DFT results

crystal & space group & system & theory & remark & result \\
\hline
Rb2PtC4N4 & C2/c & B substituting for C (site 2 of 2), 1 in 16 & r2SCAN+D3(BJ) & - & total spin magnetic moment of the cell 1 μ_B; largest on-site spin moment 0.382 μ_B \\
orthorhombic perovskite strontium zirconate & Pnma, no. 62 & oxygen-site phosphorus (site 2 of 2), P doping level: 4.17% & GGA-PBEsol & - & total spin magnetic moment of the cell 1 μ_B; largest on-site spin moment 0.442 μ_B \\
AlInCaF$_6$ & P312, no. 149 & neutral hydrogen at an interstitial site, calculated in a cell of 27 atoms & AM05 & - & total spin magnetic moment of the cell 1 μ_B; largest on-site spin moment 0.579 μ_B \\
Ga$_2$PAs & Pmc2$_1$, no. 26 & neutral arsenic-site vacancy (site 1 of 2), calculated in a cell of 32 atoms & N12 & doubtful & total spin magnetic moment of the cell 0.151 μ_B; largest on-site spin moment 0.018 μ_B \\
TeSO$_4$ & Cc, no. 9 & oxygen-site chlorine (site 2 of 4), 1-in-16 replacement & r²SCAN & - & total spin magnetic moment of the cell 1 μ_B; largest on-site spin moment 0.184 μ_B \\
Fr4IrO4 & C2/m & neutral O vacancy, 36-atom cell & r²SCAN & not the ground state & total spin magnetic moment of the cell 10 μ_B; largest on-site spin moment 1.351 μ_B \\
NaSrRhF6 & P312 & neutral Cu interstitial, 27-atom cell & vdW-DF-C09 & - & total spin magnetic moment of the cell 1 μ_B; largest on-site spin moment 0.514 μ_B \\
In$_2$MgGeO$_6$ & R3, no. 146 & oxygen-site nitrogen (site 2 of 2), 1-in-24 replacement & r2SCAN+rVV10 & - & total spin magnetic moment of the cell 1 μ_B; largest on-site spin moment 0.670 μ_B \\
Ba$_2$NCl & R$\bar{3}$m, no. 166 & chlorine-site oxygen, O doping level: 25% & vdW-DF-cx & - & total spin magnetic moment of the cell 0.997 μ_B; largest on-site spin moment 0.638 μ_B \\
YInAlN3 & P21 & Ca substituting for Y, 1 in 6 & GGA-PBEsol & - & total spin magnetic moment of the cell 0.985 μ_B; largest on-site spin moment 0.201 μ_B \\
Cr3Se8 & R-3 & neutral Cr vacancy, 33-atom cell & HSE & - & total spin magnetic moment of the cell 24 μ_B; largest on-site spin moment 3.138 μ_B \\
BaAl$_2$O$_4$ (barium aluminate) & P6$_3$22, no. 182 & aluminum-site lead, Pb doping level: 25% & BLYP & - & total spin magnetic moment of the cell 0.951 μ_B; largest on-site spin moment 0.234 μ_B \\
RhFe$_4$Ta & F$\bar{4}$3m, no. 216 & - & HSE12s & - & total spin magnetic moment of the cell 47.83 μ_B; largest on-site spin moment 3.188 μ_B \\
SnTiSc$_2$N & P4/mmm, no. 123 & tin-site iron, Fe doping level: 12.5% & r2SCAN+rVV10 & doubtful & total spin magnetic moment of the cell 1.838 μ_B \\
Ni$_3$PtO$_6$ & R3, no. 146 & neutral antisite platinum on the nickel sublattice (site 1 of 3), calculated in a cell of 40 atoms & EV93 & - & total spin magnetic moment of the cell 0.004 μ_B; largest on-site spin moment 1.446 μ_B \\
Ga$_2$In$_5$As$_7$ & R3m, no. 160 & gallium-site germanium (site 1 of 2), Ge doping level: 25% & r2SCAN+rVV10 & doubtful & total spin magnetic moment of the cell 0.107 μ_B; largest on-site spin moment 0.026 μ_B \\
Zn$_2$NI & Pnma, no. 62 & iodine-site tellurium, 1-in-8 replacement & PBEsol+D3(BJ) & - & total spin magnetic moment of the cell 1 μ_B; largest on-site spin moment 0.521 μ_B \\
MnGa4 & Im-3m & Pt substituting for Mn, 1 in 8 & r²SCAN & doubtful & total spin magnetic moment of the cell 1.72 μ_B \\
LiSO$_3$F (lithium fluorosulfonate) & C2/m, no. 12 & lithium-site nickel, 1-in-8 replacement & r2SCAN+rVV10 & - & total spin magnetic moment of the cell 1 μ_B; largest on-site spin moment 0.944 μ_B \\
PbCo2F6 & P-31m & neutral Pb-on-Co antisite, 27-atom cell & GGA-PBEsol & - & total spin magnetic moment of the cell 15 μ_B; largest on-site spin moment 2.553 μ_B \\
ScTeI & P3m1, no. 156 & neutral antisite tellurium on the iodine sublattice, calculated in a cell of 27 atoms & HLE17 & doubtful & total spin magnetic moment of the cell 0.497 μ_B; largest on-site spin moment 0.103 μ_B \\
Co$_5$Nb$_4$Sb$_5$ & I$\bar{4}$, no. 82 & neutral antisite cobalt on the antimony sublattice (9-fold site), calculated in a cell of 28 atoms & GGA-PBEsol & - & total spin magnetic moment of the cell 2 μ_B; largest on-site spin moment 1.619 μ_B \\
OsCsNO$_3$ & Pnma, no. 62 & oxygen-site chlorine (3-fold site), 1-in-12 replacement & r2SCAN+D3(BJ)-ATM & - & total spin magnetic moment of the cell 1 μ_B; largest on-site spin moment 0.311 μ_B \\
HgCu$_2$Br$_3$I & Cm, no. 8 & neutral bromine-site vacancy (site 2 of 2), calculated in a cell of 35 atoms & GGA-PBEsol & doubtful: the moment doesn't fit the electron count, so bands are partly filled on this k-mesh & total spin magnetic moment of the cell 0.513 μ_B; largest on-site spin moment 0.058 μ_B \\
BaRhF$_6$ (barium hexafluororhodate(IV)) & R$\bar{3}$m, no. 166 & fluorine-site chlorine, 1-in-18 replacement & r²SCAN & - & total spin magnetic moment of the cell 3 μ_B; largest on-site spin moment 0.634 μ_B \\
Sn$_3$Ge$_8$Si & P3m1, no. 156 & silicon-site arsenic, 1-in-4 replacement & r2SCAN+D3(BJ)-ATM & doubtful: the moment doesn't fit the electron count, so bands are partly filled on this k-mesh & total spin magnetic moment of the cell 0.774 μ_B; largest on-site spin moment 0.070 μ_B \\
GaS & R-3m & Fe substituting for Ga, 1 in 14 & r²SCAN & - & total spin magnetic moment of the cell 5 μ_B; largest on-site spin moment 3.616 μ_B \\
Ni$_9$Hf$_2$Ca & C2/m, no. 12 & nickel-site platinum (site 2 of 3), 1-in-27 replacement & OFR2 & doubtful & total spin magnetic moment of the cell 2.732 μ_B \\
Cu$_2$Sr$_5$O$_8$ & I4/mmm, no. 139 & neutral strontium-site vacancy (site 1 of 2), calculated in a cell of 45 atoms & r²SCAN & - & total spin magnetic moment of the cell 1.989 μ_B; largest on-site spin moment 0.112 μ_B \\
SnHfS$_3$Se & P3m1, no. 156 & sulfur-site phosphorus (site 4 of 6), 1-in-18 replacement & rVV10 & - & total spin magnetic moment of the cell 1 μ_B; largest on-site spin moment 0.366 μ_B \\
Li3ScB2O6 & P21/c & F substituting for O (site 3 of 3), 1 in 24 & LDA & - & total spin magnetic moment of the cell 0.967 μ_B; largest on-site spin moment 0.348 μ_B \\
Cs$_2$Sr$_2$AsBi & P4mm, no. 99 & neutral interstitial arsenic, calculated in a cell of 24 atoms & r²SCAN & - & total spin magnetic moment of the cell 1 μ_B; largest on-site spin moment 0.216 μ_B \\